Computed values

hexagonal K3Mo2Cl9 (P63/mmc, no. 194), under biaxial strain of +2.4% in the (0001) plane
functional: MACE-MPA-0+D3(BJ) (machine-learned potential)
strain energy: 3.354 meV per atom
direction-averaged in-plane stress σip (positive for tension): 0.797 GPa

monoclinic ordered Ge0.5Si0.5O2 (C2, no. 5), +2.4% strain applied along the [100] axis
functional: GGA-PBE
strain energy: 1.418 meV per atom
uniaxial normal stress (compression negative): 1.294 GPa

orthorhombic GaAlNP (Pmc21, no. 26), under biaxial strain of +0.75% in the (001) plane
functional: GGA-PBEsol
strain energy: 1.269 meV per atom
direction-averaged in-plane stress σip (positive for tension): 1.850 GPa

SiO2 (P6222), -2.4% uniaxial strain along [1-100]
functional: GGA-PBEsol
strain energy: 3.180 meV per atom
uniaxial normal stress (compression negative): -2.819 GPa

2H-WSe2, under biaxial strain of +1.2% in the (0001) plane
functional: PET-OMat-S+D3(BJ) (machine-learned potential)
strain energy: 3.859 meV per atom
direction-averaged in-plane stress σip (positive for tension): 2.546 GPa

rhombohedral K3CO3F (R-3c, no. 167), under biaxial strain of +1% in the (10-10) plane
functional: GGA-PBE
strain energy: 0.408 meV per atom
direction-averaged in-plane stress σip (positive for tension): 0.443 GPa

rhombohedral NiMn (R-3m, no. 166), under biaxial strain of +3% in the (0001) plane
functional: MACE-MPA-0 (machine-learned potential)
strain energy: 9.570 meV per atom
direction-averaged in-plane stress σip (positive for tension): 3.991 GPa

orthorhombic La2FeNiGa4 (Amm2, no. 38), under biaxial strain of +2.4% in the (001) plane
functional: PET-OMat-S (machine-learned potential)
strain energy: 8.712 meV per atom
direction-averaged in-plane stress σip (positive for tension): 2.802 GPa

AgCrO2 (C2/m), +0.75% biaxial strain in the (010) plane
functional: SevenNet-l3i5 (machine-learned potential)
remark: doubtful
strain energy: 1.134 meV per atom
direction-averaged in-plane stress σip (positive for tension): 1.917 GPa

Ge4SSe3 (Pm), +1% uniaxial strain along [100]
functional: rev-vdW-DF2
strain energy: 0.139 meV per atom
uniaxial normal stress (compression negative): 0.201 GPa

rhombohedral C (R-3m, no. 166), +0.5% strain applied along the [11-20] axis
functional: LDA
strain energy: 0.693 meV per atom
uniaxial normal stress (compression negative): 5.095 GPa

In5GaAs6 (Cm), +4.5% shear strain between [001] and [010]
functional: GGA-PBE
strain energy: 5.150 meV per atom
τ: 1.319 GPa

trigonal InGaAlN3 (P3m1, no. 156), under uniaxial strain of +3.6% in the [11-20] direction, other dimensions fixed
functional: SevenNet-l3i5 (machine-learned potential)
strain energy: 12.93 meV per atom
uniaxial normal stress (compression negative): 8.834 GPa

orthorhombic LuSc2N3 (Immm, no. 71), +0.8% strain applied along the [001] axis
functional: MACE-MPA-0 (machine-learned potential)
strain energy: 0.914 meV per atom
uniaxial normal stress (compression negative): 3.007 GPa

Ba2YNbO6 (Fm-3m), +1% biaxial strain in the (111) plane
functional: r²SCAN
strain energy: 2.446 meV per atom
direction-averaged in-plane stress σip (positive for tension): 2.559 GPa

triclinic AgBiV4O12 (P-1, no. 2), under uniaxial strain of +3% in the [010] direction, other dimensions fixed
functional: GGA-PBE
strain energy: 5.661 meV per atom
uniaxial normal stress (compression negative): 4.223 GPa

hexagonal Ba2Ag2PBi (P-6m2, no. 187), under biaxial strain of +0.75% in the (11-20) plane
functional: PET-MAD-S 1.6 (machine-learned potential)
strain energy: 0.615 meV per atom
direction-averaged in-plane stress σip (positive for tension): 0.482 GPa

orthorhombic Ga2AlPAs2 (Imm2, no. 44), under biaxial strain of -1% in the (001) plane
functional: PET-OMat-S (machine-learned potential)
strain energy: 1.598 meV per atom
direction-averaged in-plane stress σip (positive for tension): -1.135 GPa

monoclinic AuAgPb3 (C2, no. 5), -1.5% strain applied along the [001] axis
functional: PET-MAD-S 1.6 (machine-learned potential)
strain energy: 0.280 meV per atom
uniaxial normal stress (compression negative): -0.234 GPa

beta-Ga2O3 (C2/m, no. 12), under biaxial strain of +3% in the (100) plane
functional: PET-OMat-S (machine-learned potential)
strain energy: 12.82 meV per atom
direction-averaged in-plane stress σip (positive for tension): 5.996 GPa

trigonal ordered W0.5Mo0.5Se2 (P-3m1, no. 164), -1.5% strain applied along the [11-20] axis
functional: PBE+D3(BJ)
strain energy: 2.748 meV per atom
uniaxial normal stress (compression negative): -2.942 GPa

tetragonal PbSnSeTe (P4/mmm, no. 123), under biaxial strain of -1% in the (001) plane
functional: revTPSS
strain energy: 2.575 meV per atom
direction-averaged in-plane stress σip (positive for tension): -1.390 GPa

monoclinic Cd4Zn2Se3Te3 (Cm, no. 8), -2.4% strain applied along the [010] axis
functional: Stillinger-Weber (force field)
strain energy: 3.148 meV per atom
uniaxial normal stress (compression negative): -1.446 GPa

NaCl-type TlI, under biaxial strain of +0.5% in the (001) plane
functional: GGA-PBE
strain energy: 0.242 meV per atom
direction-averaged in-plane stress σip (positive for tension): 0.169 GPa

LiNbO3-type ZnSnO3 (R3c, no. 161), +2% strain applied along the [11-20] axis
functional: MACE-MPA-0 (machine-learned potential)
strain energy: 2.980 meV per atom
uniaxial normal stress (compression negative): 4.121 GPa

CuPt-ordered In0.5Ga0.5As, under biaxial strain of +4.5% in the (0001) plane
functional: GGA-PBEsol
strain energy: 36.50 meV per atom
direction-averaged in-plane stress σip (positive for tension): 4.832 GPa

ZrSnS4, two-dimensional crystal, +0.75% in-plane uniaxial strain perpendicular to the shortest lattice vector
functional: GGA-PBEsol
strain energy: 0.330 meV per atom
uniaxial stress (tension positive): 0.413 N/m

orthorhombic ordered Sn0.5Ge0.5Se0.5Te0.5 (Pmm2, no. 25), under biaxial strain of -0.75% in the (001) plane
functional: GGA-PBE
strain energy: 0.934 meV per atom
direction-averaged in-plane stress σip (positive for tension): -0.681 GPa

Bi3SbTe6, sheet, +1.2% uniaxial strain along a shortest lattice vector
functional: GGA-PBE
strain energy: 0.693 meV per atom
uniaxial stress (tension positive): 0.598 N/m

monoclinic ordered Sn0.5Ge0.5S0.5Se0.5 (Pm, no. 6), +1.5% shear deformation between [010] and [100]
functional: rev-vdW-DF2
strain energy: 0.666 meV per atom
τ: 0.594 GPa

orthorhombic ordered W0.375Mo0.625 (Cmm2, no. 35), +1.2% strain applied along the [100] axis
functional: EAM (force field)
strain energy: 2.645 meV per atom
uniaxial normal stress (compression negative): 4.460 GPa

orthorhombic CoCu3Al3 (Imm2, no. 44), under biaxial strain of +2.25% in the (100) plane, other dimensions fixed
functional: MACE-MPA-0 (machine-learned potential)
strain energy: 10.78 meV per atom
direction-averaged in-plane stress σip (positive for tension): 5.668 GPa